formula, case, functional, remark, result
Co(CO)* on Co/Si-terminated CoSi(100) with Si* preadsorbed at 12.8 nm⁻², 1.17 nm² surface supercell, rev-vdW-DF2, -, net Bader charge of the adsorbate -0.48 e; change in work function due to adsorption 0.20 eV; highest unscaled harmonic adsorbate frequency ω_max 1969 cm^-1
Mo(CO)6 adsorbed on bare MgO(100), "coverage 0.71 per nm², intact", r2SCAN+rVV10, a bond of the surface opens, net Bader charge of the adsorbate -0.60 e; vacuum energy level shift on adsorption 1.05 eV
MoO(OH)N* on the Mo/N-terminated β-Mo2N(001) surface, -, rev-vdW-DF2, -, net Bader charge of the adsorbate -1.09 e; Δφ on adsorption at 1.08 nm² per adsorbate 0.44 eV; highest unscaled harmonic adsorbate frequency ω_max 3691 cm^-1
EtSH adsorbed on β-Si3N4(0001) with 6.0 F and 6.0 NH per nm², "coverage 0.67 per nm², intact", r2SCAN+rVV10, -, net Bader charge of the adsorbate 0.05 e; vacuum energy level shift on adsorption -0.29 eV
CHF3 adsorbed on the clean RuAl(110) surface, "molecular adsorption, coverage 1.00 nm⁻²", r2SCAN+rVV10, -, net Bader charge of the adsorbate -0.05 e; adsorbate-induced work function change 0.08 eV
CCHCHCHCC on Ir(211), -, rev-vdW-DF2, -, net Bader charge of the adsorbate -0.87 e; Δφ on adsorption at 1.09 nm² per adsorbate -0.71 eV; highest unscaled harmonic adsorbate frequency ω_max 3057 cm^-1
AlCl3 on C-type (bixbyite) Y2O3(111) after fluorination to 9.3 F per square nanometre, "molecular adsorption, coverage 0.52 nm⁻²", r2SCAN+rVV10, one of several forms of this termination, net Bader charge of the adsorbate 0.01 e; vacuum energy level shift on adsorption 0.67 eV
Hf(OMe)4 adsorbed on amorphous SiO2 with 2.1 OSiMe3 and 2.1 OH per nm², "molecular adsorption, coverage 0.69 nm⁻²", r2SCAN+rVV10, "one small patch, and a learned potential made the glass; the surface is metastable, as it has a lower form; at best metastable, as a reacted form is lower in r2SCAN+rVV10", net Bader charge of the adsorbate -0.02 e; vacuum energy level shift on adsorption 0.09 eV